Simulation summary

Task: estimate the r2SCAN meta-GGA result for a neutral N vacancy (V_N) (next to 3 Ta and 3 W) in trigonal TiTaWN3 [P3m1, No. 156] (24-atom host supercell).
Answer: mean radial displacement of the defect's first coordination shell (positive outward) -0.007 angstrom and greatest distance moved by any host atom 0.039 angstrom

Q: What does DFT (PBEsol) give for a neutral O vacancy (V_O) (site 8 of 8) in monoclinic Mg2GaAl3O8 [Cm, No. 8] (28-atom host supercell)?
A: The mean radial displacement of the defect's first coordination shell (positive outward) is -0.129 angstrom and the greatest distance moved by any host atom is 0.610 angstrom.